DFT results

## Im-3m Ta(110) on F-43m AlSb(110)
r2SCAN+rVV10 results
shortest distance across: 2.67 Å
interface dipole: 0.577 eV

## face-centered cubic Rh(110)/α-CaF2(110) junction
r2SCAN+rVV10 results
shortest distance across: 2.25 Å
interface dipole: 1.64 eV

## cubic YIr2(110)/orthorhombic Sb2S3(101) junction, fit 2
r2SCAN+rVV10 results
shortest distance across: 2.21 Å
interface dipole: -0.638 eV

## fcc Cu(100)/tetragonal ZnGeAs2(100) junction
r2SCAN+rVV10 results
shortest distance across: 2.37 Å
interface dipole: 0.471 eV

## Fddd BaAu2P4(001) on P-3m1 La2O2Se(0001)
r2SCAN+rVV10 results
shortest distance across: 1.66 Å

## Fd-3m LuIr2(100) on I-42m Cu2HgGeS4(001)
r2SCAN+rVV10 results
shortest distance across: 2.39 Å
interface dipole: -1.57 eV

## L12-ordered CuAu3(100)/tetragonal AgLaOS(102) junction
r2SCAN+rVV10 results
shortest distance across: 1.94 Å
interface dipole: 0.857 eV

## orthorhombic CaAg(111)/rhombohedral InGaZnO4(11-20) junction
r2SCAN+rVV10 results
shortest distance across: 2.14 Å
interface dipole: -0.855 eV

## cubic BeS(110)/trigonal SiO2(10-11) junction, fit 2
r2SCAN+rVV10 results
shortest distance across: 1.48 Å

## face-centered cubic Pb(111)/trigonal PtS2(0001) junction
r2SCAN+rVV10 results
shortest distance across: 3.33 Å
interface dipole: -1.54 eV

## cubic ThN(100)/orthorhombic ZnAs(001) junction, fit 2
r2SCAN+rVV10 results
shortest distance across: 2.16 Å
interface dipole: -1.89 eV

## P63/mmc Zn(10-10) on Pnma YScO3(110)
r2SCAN+rVV10 results
shortest distance across: 1.98 Å
interface dipole: 2.04 eV

## Pm-3m PbTiO3(110) on Fdd2 Au2O3(110)
r2SCAN+rVV10 results
shortest distance across: 1.95 Å

## cubic C(111)/orthorhombic Ca2SiO4(100) junction, fit 2
r2SCAN+rVV10 results
shortest distance across: 1.44 Å

## body-centered cubic Ta(110)/cubic SiGe(110) junction
r2SCAN+rVV10 results
shortest distance across: 2.50 Å
interface dipole: 0.257 eV

## cubic Sc3InN(110)/monoclinic As2Se3(010) junction
r2SCAN+rVV10 results
shortest distance across: 2.56 Å
interface dipole: -2.59 eV